gaseous MoO(OOH)Cl2 / ωB97M-V//ωB97X-D3(BJ) / multiplicity of the electronic ground state 2
gaseous V(N(CH3)2)3(NH2NH) / ωB97M-V//ωB97X-D3(BJ) / multiplicity of the electronic ground state 2
gaseous Ir(CH3S)F5 / ωB97M-V//ωB97X-D3(BJ) (remark: spin-contaminated; a ground state's spin is unsure) / multiplicity of the electronic ground state 2
gaseous IrHCl3I / ωB97M-V//ωB97X-D3(BJ) / multiplicity of the electronic ground state 3
gaseous CoEt(CO)4⁺, cation of: tetracarbonyl(ethyl)cobalt / ωB97M-V//ωB97X-D3(BJ) / 2S+1 (ground state) 2
gaseous Mn(SiH3)(CO)4⁺, rearranged, cation of: tetracarbonyl(silyl)manganese / ωB97M-V//ωB97X-D3(BJ) / 2S+1 (ground state) 2
gaseous Cr(CO)4(PMe3)⁻, anion of: tetracarbonyl(trimethylphosphine)chromium / ωB97M-V//ωB97X-D3(BJ) / 2S+1 (ground state) 2
gaseous Mo(SiF2I)I3 / ωB97M-V//ωB97X-D3(BJ) / multiplicity of the electronic ground state 3